DFT results

| crystal | case | functional | remark | result |
|---|---|---|---|---|
| HF-modified H-Si(110) (originally one H on each top Si, 2.4 HF/nm² added) | recoil ejection of SiF3 from the surface, kick along the outward normal to the group SiF3 as a whole, which has 1 Si-Si bond to the surface and whose Si lies 0.95 Å below the highest atom, 1.25 nm² cell at 0 K, one trajectory after a recoil of 5.433 eV | r2SCAN molecular dynamics | - | change in potential energy ΔU at t = 14.8 fs 0.62 eV; change in potential energy ΔU at t = 31.3 fs 1.49 eV; change in potential energy ΔU at t = 50.8 fs 2.38 eV; change in potential energy ΔU at t = 73.3 fs 3.25 eV; change in potential energy ΔU at t = 101.8 fs 4.12 eV |
| rearranged amorphous Si3N4 with NH2 and NH groups | one impact of a neutral 50 eV Ar atom, incident along the normal, on a line that passes 1.32 Å from N 3.1 Å below the top and 1.86 Å from N 2.8 Å below the top, slab at 0 K, depths below the host's highest atom, negative above it | r2SCAN molecular dynamics | one trajectory, not a mean; a learned potential made the glass | change in potential energy ΔU at t = 0.8 fs -0.03 eV; change in potential energy ΔU at t = 5 fs -0.02 eV; change in potential energy ΔU at t = 9.2 fs 0.10 eV; change in potential energy ΔU at t = 13.4 fs 1.03 eV; change in potential energy ΔU at t = 17.6 fs 5.12 eV; change in potential energy ΔU at t = 22.9 fs 17.89 eV |